- Al4N2PAs (space group Pmm2, #25): TASK calculated energy gap 0.0 eV
- Cs2TeN2 (space group R-3m): AM05 cell volume per atom 36 Å³ per atom